Calculated properties

| Crystal | System | Functional | Remark | Result |
|---|---|---|---|---|
| polar orthorhombic (Pca21) Hf0.5Zr0.5O2 with Ce on 6.25% of the cation sites | (111) film at 0% biaxial strain, one quasi-random Hf15Zr15Ce2O64 cell, single domain, axis 1 the long one and 3 along the polarization as counted from fluorite | r²SCAN | not checked against measurements | d33,f (clamped film, out-of-plane) -2.91 pm/V |
| gas-phase reaction HfI → Hf + I | - | a collision-limit estimate on r2SCAN-D4//PBE0-D3(BJ) | not checked against measurements; spin-orbit coupling is treated only roughly; the program warned about an electronic state | log10 of an upper bound on the high-pressure rate constant in s⁻¹ at 200 °C -20.0; log10 of an upper bound on the high-pressure rate constant in s⁻¹ at 300 °C -14.0; log10 of an upper bound on the high-pressure rate constant in s⁻¹ at 400 °C -9.8 |